[r2SCAN] monoclinic Fe2Sc2GeSiB (Cm): Curie point = 287 K, mean-field ordering temperature = 452 K, Weiss constant θ = -749 K, spin-wave bandwidth = 322 meV
[r2SCAN+rVV10] monoclinic TaSn2Se6 (C2/m): bare Drude plasma energy = 2.13 eV, smallest principal value of unscreened ħω_p = 0.43 eV, lowest plasmon energy = 18.14 eV, total solar absorptance of an opaque surface = 64 %, light transmittance τv of a 10 nm layer = 49 %, width of the photon-energy range with hyperbolic dispersion = 0.38 eV
[r2SCAN+U] NaBaCe2(CO3)4F (P63/mmc): magnitude of the Ba quadrupole coupling constant = 48.2 MHz, maximum barium nuclear quadrupole resonance (NQR) frequency = 24.1 MHz, zz component of the F electric-field-gradient tensor in its principal axis system = 3.55 ×10²¹ V/m², ηQ(F) = 0.00
[r2SCAN] cubic CdNa6F8 (Fm-3m): Cd–F nearest-neighbor distance = 2.20 Å, Na–F nearest-neighbor distance = 2.33 Å
[r2SCAN] tetragonal Zn5NbHf4 (P4/mmm): Hf 5d electron count per atom (filled states) = 3.6, band center ε_5d − EF of occupied Hf states = -2.05 eV, Nb 4d electron count per atom (filled states) = 4.8, band center ε_4d − EF of occupied Nb states = -1.99 eV, Zn 3d electron count per atom (filled states) = 9.9, band center ε_3d − EF of occupied Zn states = -7.48 eV
[r2SCAN+rVV10] Tl2In3At5 (C2/m): average Bader volume of Tl = 34.1 Å³, average Bader volume of In = 32.6 Å³, average Bader volume of At = 52.9 Å³
[r2SCAN+U] γ-FeLiO2 (I41/amd): zz component of the Li electric-field-gradient tensor in its principal axis system = 0.20 ×10²¹ V/m², ηQ(Li) = 0.00, magnitude of the Li quadrupole coupling constant = 0.193 MHz, maximum lithium nuclear quadrupole resonance (NQR) frequency = 0.097 MHz, zz component of the Fe electric-field-gradient tensor in its principal axis system = -1.20 ×10²¹ V/m², ηQ(Fe) = 0.02
[r2SCAN] Mg2NbIr5B2 (P4/mbm): bare Drude plasma energy = 3.58 eV, smallest principal value of unscreened ħω_p = 3.06 eV, lowest plasmon energy = 9.35 eV, total solar absorptance of an opaque surface = 48 %, light transmittance τv of a 10 nm layer = 23 %, width of the photon-energy range with hyperbolic dispersion = 0.00 eV